First-principles data

PBE0-D3(BJ)/SMD//B3LYP-D4 with no outer waters and a literature proton hydration energy gives the aqueous equilibrium [Zn(C2H3N3)2(H2O)4]²⁺ ⇌ [Zn(C2H2N3)(C2H3N3)(H2O)4]⁺ + H⁺ (ligand, in any protonation state: 1,2,4-triazole) (remark: the same calculation in ωB97M-V/SMD missed its lab check; the method's mean absolute error on like measurements is 4.1 log units) a pKa at 25 °C of 6.8.

rev-vdW-DF2//r2SCAN+rVV10 gives the removal of one surface atom as AuF(g) on initially bare Au(100), after adsorbing 17.8 F per nm² (1.34 nm² cell) (remark: not checked against measurements; a rebuilt layer, which a real surface needn't reach; an upper bound) a removal energy (at the easiest site found, with any ligands taken from the surface) of 2.55 eV.

harmonic transition-state theory on optB88-vdW//rev-vdW-DF2 gives the reaction Ru(C2H5)Cp(CO)2* → Ru(C2H5)(CO)2* + (Cp)* on Ru(0001) precovered with 1.3 (Cp) per nm² (1.59 nm² of surface per periodic cell) (remark: the same calculation in rev-vdW-DF2 missed its lab check on clean surfaces' barriers; no saddle, and the path may rise further; may be too fast, as any rise to the separated fragments isn't counted) a log10 of the forward rate constant in s⁻¹ (200 °C) of 11.0, a log10 of the forward rate constant in s⁻¹ (300 °C) of 11.3, a log10 of the forward rate constant in s⁻¹ (400 °C) of 11.5 and a log10 of the reaction probability per collision from the gas (300 °C, if the layer doesn't block it) of 0.0.

PBEsol at r2SCAN's lattice predicts that the Sc_Hf-N_O associate in ferroelectric orthorhombic HfO2 (charge 0, at a 3-fold site of O, C1 symmetry, local vibrational mode: the only one, mainly a stretch of O-N) (remark: its lab check passed, but had no case like this; may lie within the host's longitudinal optical band) has a harmonic wavenumber of 818 cm-1.

r2SCAN+rVV10 predicts that Te on S's site in Ge4SeS3 (P-1) (an ordered alloy, on the 2i site with 3 Ge neighbours at a mean 2.43 Å) has a Bader charge of the Te atom (defect charge 0) of -0.39 e.

HSE06+rVV10 on r2SCAN+rVV10 geometries gives In single atom on free-standing 1L 1H-MoS2 with an opposite-face S divacancy at minimum separation, at 6% biaxial tensile strain (remark: the same calculation in r2SCAN+rVV10 missed its lab check) a binding energy (at its deepest site, against the free atom, positive if bound) of 5.06 eV and an energy relative to an adatom on the pristine sheet (at its deepest site) of -2.49 eV.

r2SCAN with semicore states predicts that an In atom (bonded to 5 O at 2.09 to 2.21 Å) in amorphous InZnO_x (In/Zn = 1/2) (melt-quench model no. 3, without defects) (remark: such values missed their lab check, which had only other elements; a learned potential made the glass) has a quadrupole coupling C_Q of ¹¹⁵In of 233 MHz.

HSE06 ΔSCF on r2SCAN geometries gives an amorphous multicomponent oxide with In, Ga and Zn cations in a mole ratio of 1:3:6 (melt-quench model no. 5, without defects) (remark: such values missed their lab check; a learned potential made the glass) a change in the mean binding-energy difference O 1s less In 3d (relative to crystalline In2O3) of 0.19 eV, a change in the mean binding-energy difference O 1s less Ga 2p (relative to crystalline β-Ga2O3) of -0.30 eV and a change in the mean binding-energy difference O 1s less Zn 2p (relative to crystalline ZnO) of -0.28 eV.

HSE predicts that the Mo_C defect in cubic diamond (C) (charge 0, spin 1, about Td symmetry, nucleus: Mo with 12 C at 1.86 to 2.59 Å, part of the defect and with the most spin) (remark: transition-metal guests' couplings missed their lab check; the orbital term is left out, and may be large) has an isotropic ⁹⁵Mo hyperfine coupling a of 46.6 MHz and an axial ⁹⁵Mo hyperfine coupling b (A∥ = a + 2b) of 0.00 MHz.

r2SCAN+rVV10 on r2SCAN geometries gives one impact of a neutral 25 eV Ar atom on β-Si3N4(0001) (6.0 NH2, 6.0 NH per nm²) after NH2 → Cl exchange at 6.0 per nm² (at the instant of maximum force on the projectile, normal incidence onto a 0 K slab, aimed 0.1 Å from the highest Si, flight line 1.00 Å from Cl (1.7 Å above the top) and 0.10 Å from Si (0.1 Å below the top)) (remark: not checked against measurements; one trajectory, not a mean) a potential energy (relative to the slab at rest and the projectile far away) of 9.08 eV.

LAK on r2SCAN geometries predicts that a Zn atom (bonded to 4 O; 2.61 Å from the defect) at interstitial H (charge +1; as a hydroxyl; nearest metals Zn at 2.5 Å, Ga at 2.5 Å, Zn at 2.6 Å, Zn at 2.9 Å and Zn at 3.1 Å) in amorphous GaZnO_x (Ga/Zn = 1/2) (remark: such values missed their lab check; a learned potential made the glass) has a quadrupole coupling C_Q of ⁶⁷Zn of -31.4 MHz.

harmonic transition-state theory on optB88-vdW//rev-vdW-DF2 predicts that the reaction Hf(MeCp)(CH3)* → Hf(CH3)* + (MeCp)* on Si-terminated HfSi(210) (axes b < c < a) (remark: the same calculation in rev-vdW-DF2 missed its lab check on barriers) has a log10 of the forward rate constant in s⁻¹ (200 °C) of -9.4, a log10 of the forward rate constant in s⁻¹ (300 °C) of -5.5, a log10 of the forward rate constant in s⁻¹ (400 °C) of -2.8 and a log10 of the backward rate constant in s⁻¹ (300 °C, per site at unit coverages) of 6.7.

G0W0@ωB97X-D3(BJ)//ωB97X-D3(BJ) predicts that gaseous MoO2H (name: hydridodioxomolybdenum) (remark: not checked against measurements) has a binding energy of occupied level 7 (counted from the highest, with levels of like energy grouped) of 13.6 eV, a binding energy of occupied level 8 (counted from the highest, with levels of like energy grouped) of 13.9 eV, a binding energy of occupied level 9 (counted from the highest, with levels of like energy grouped) of 14.4 eV, a binding energy of occupied level 10 (counted from the highest, with levels of like energy grouped) of 14.7 eV and a binding energy of occupied level 11 (counted from the highest, with levels of like energy grouped) of 28.3 eV.

HSE gives the P_Se defect in 2H-Se2W (P63/mmc, no. 194) (C_3v-symmetric center with charge 0, 2H host at measured lattice parameters) a mean distance from P to 3 W neighbours (for the defect's P) of 2.393 Å.

r2SCAN-D4/SMD//B3LYP-D4 gives the aqueous cleavage of the Zn-Se bond of Zn(OH)(H2O)2-SeH (a cluster model of ZnSe) by HCl (3 further explicit waters, etchant at 1 mol/L, its parts already together, a path on which the metal first binds the new group) (remark: this method missed its lab check; the change with temperature is unreliable; the metal has fewer neighbors than in many solids, so may react far more easily than its film; the metal may hold too few waters; ωB97M-V's barriers on metals are below measured ones) a log10 of the Eyring rate per bond in s⁻¹ (80 °C, 1 mol/L of preassociated etchant) of 4.5.

r2SCAN+rVV10//rev-vdW-DF2 predicts that HCO adsorbate on Ni2Al3(10-11), Al-terminated (remark: the same calculation in rev-vdW-DF2 missed its lab check) has a formation energy (against CH4(g), H2O(g) and H2(g)) of -0.06 eV.

PBEsol on r2SCAN geometries predicts that Mg on Ta's site in Ta2C (P-3m1) (rich limits set by the pure elements or spontaneous vacancies, ignoring other compounds) (remark: not checked against measurements) has a solution energy (Ta-rich, Mg from bulk Mg) of 2.51 eV and a solution energy (C-rich, Mg from bulk Mg) of 1.51 eV.

LDA gives anion-doped polar o-Hf0.5Zr0.5O2 with 3.12% of the anion sites occupied by N and 1.56% of the O sites vacant as charge compensation ((001) film, -2% biaxial strain, Hf16Zr16O61N2 SQS cell, homogeneous polarization switching via the tetragonal phase) (remark: the same calculation in r2SCAN+rVV10 missed its lab check; real films switch at far lower fields) an intrinsic coercive field from the path's steepest slope (forward) of 11.4 MV/cm and an intrinsic coercive field from the path's steepest slope (backward) of 8.0 MV/cm.

optB88-vdW on rev-vdW-DF2 geometries predicts that an ordered monolayer of the alcohol C12H26O (R-OH → RO* + ½ H2, R = dodecyl) on unmodified NiAl (110) surface (3.46 molecules/nm², 2 per cell) (remark: not checked against measurements) has a reaction energy per molecule (from the uncoated surface and the gas, negative if favourable) of -2.26 eV.

one-shot HSE06 on r2SCAN+rVV10 orbitals and geometries gives a free-standing (001) film of 2 cation layers cut from polar orthorhombic (Pca21) ZrO2 (polar axis c, with 2 H2O taken up on each face per 27 Å² cell) (remark: not checked against measurements; it may have no barrier to the lower form; sensitive to the arrangement of H; only metastable; the k-mesh can miss a band edge) an electron affinity (from the bulk band edge, polarization's positive face) of 0.88 eV and an electron affinity (from the bulk band edge, polarization's negative face) of 1.14 eV.

LDA + Kubo-Greenwood on PBEsol geometries gives chemical (antisite) disorder in Al3V (I4/mmm, no. 139) (D022 ordering, S = 0.00 on a scale where 1 is full order and 0 complete disorder, spin-polarized from parallel moments, frozen ions, averaged over all directions) (remark: not checked against measurements; a cell changed shape, which a film might not allow) a residual resistivity of one spin channel alone (spin parallel to the starting moments) of 270 μΩ cm and a residual resistivity of one spin channel alone (spin antiparallel to the starting moments) of 270 μΩ cm.

PBEsol on r2SCAN geometries predicts that La interstitial in a-Y2O3 (q = +3, cell-to-cell mean) (remark: not checked against measurements; a learned potential made the glass; may be too low, as a lower state was found; a lower path may be missing) has a barrier to migrate 10 Å from its lowest site of 4.47 eV.

HSE06 on r2SCAN geometries predicts that an O atom (bonded to 3 In; 3.42 Å from the defect) at interstitial H (charge -1; as H on metal; nearest metals Ga at 1.6 Å, Zn at 1.8 Å, In at 2.5 Å, Zn at 2.7 Å and Ga at 3.1 Å) in amorphous multicomponent oxide with In, Ga and Zn cations in a mole ratio of 4:1:1 (remark: such values missed their lab check; a learned potential made the glass; usually not the lowest form at this charge; includes a lasting rearrangement of the glass) has a quadrupole coupling C_Q of ¹⁷O of 5.75 MHz.

r2SCAN molecular dynamics predicts that one impact of a neutral 5 eV F atom on amorphous SiO2 (1.4 free OH nm⁻²) (incident along the normal, aimed at a point 0.1 Å from the highest Si atom, on a line that passes 1.28 Å from O at the top and 1.96 Å from H 0.1 Å above the top, slab at 0 K) (remark: not checked against measurements; one trajectory, not a mean; a learned potential made the glass) has a relaxed depth of the F that stays (below the host's highest atom, negative above it) of 0.4 Å, a number of the slab's bonds left broken (between the atoms that remain, after relaxing) of 0.00 and a number of new bonds in the slab (between the atoms that remain, after relaxing) of 0.00.

HSE gives the Cu_i defect in MgO2Zn (Pmc21, no. 26) (ordered phase of the alloy) a distance from the Cu atom to its nearest neighbour, O (charge +2) of 1.98 Å and a distance from the Cu atom to its nearest neighbour, O (charge +1) of 1.80 Å.

harmonic transition-state theory on RPBE//rev-vdW-DF2 gives Br loss from TiBr4* to give TiBr3* and Br* on the Al-terminated (110) facet of Al3Ti already carrying 17.1 H adatoms per nm² (1.4 nm² of surface per periodic cell) (remark: the layer rearranges into a higher form than its reference, and a lower one may exist; the search may have missed a lower arrangement of the layer; any barrier to entering the layer is left out; may be too fast, as any rise to the separated fragments isn't counted) a log10 of the reaction probability per collision from the gas (300 °C, if the layer doesn't block it) of -9.0.

LAK on r2SCAN geometries gives an O atom (bonded to 2 Ga and 1 Zn at 1.87 to 1.96 Å) in amorphous Ga-Zn oxide (Ga:Zn = 5:1) (defect-free, quenched sample 8) (remark: such values missed their lab check; a learned potential made the glass) a quadrupole coupling C_Q of ¹⁷O of 5.53 MHz.

r2SCAN with semicore states gives an O atom (bonded to 2 In, 1 Ga and 1 Zn at 1.89 to 2.30 Å) in amorphous In-Ga-Zn oxide (In:Ga:Zn = 2:3:1) (defect-free, quenched sample 3) (remark: such values missed their lab check; a learned potential made the glass; the sign means little, as η is near 1) a quadrupole coupling C_Q of ¹⁷O of -1.65 MHz.

PW6B95-D3(BJ)//ωB97X-D3(BJ) predicts that the metathesis reaction MoO(CH3)Cl3 + Al(CH3)3 → MoO(CH3)2Cl2 + Al(CH3)2Cl in the gas phase (remark: not checked against measurements) has an activation enthalpy at 298 K (from separated reactants, singlet path) of -34.2 kJ/mol.

PW6B95-D3(BJ)//ωB97X-D3(BJ) predicts that the intermediate complex on the reactant side of the transition state for the gas-phase insertion ReCl5 + SiCl2 → Re(SiCl3)Cl4 (S = 1) (remark: not checked against measurements; strong spin-orbit coupling is left out) has an enthalpy at 298 K relative to the separated reactants of -53.8 kJ/mol.

LAK on r2SCAN geometries predicts that a Ga atom (bonded to 4 O at 1.79 to 1.86 Å) in amorphous GaZnO_x (Ga/Zn = 2/1) (melt-quench model no. 8, without defects) (remark: such values missed their lab check; a learned potential made the glass) has a quadrupole coupling C_Q of ⁷¹Ga of 15.3 MHz.

r²SCAN gives an In atom (bonded to 5 O and 1 H; to 6 O without the defect; 1.97 Å from the defect) at an O vacancy holding two H (charge +2; as one H on metal and a hydroxyl; the missing O was bonded to 4 In; nearest metals In at 2.1 Å, In at 2.2 Å, In at 2.5 Å, In at 2.6 Å and Ga at 3.6 Å) in amorphous InGaO_x (In/Ga = 2/1) (remark: not checked against measurements; a learned potential made the glass; without the cell's charged background, about 0.2 eV higher per unit of positive charge; with the core hole its sign may differ) an initial-state In 1s binding-energy shift (relative to its element's mean in the defect-free film) of 0.37 eV and an initial-state In 1s binding-energy shift (relative to the same atom without the defect) of 0.30 eV.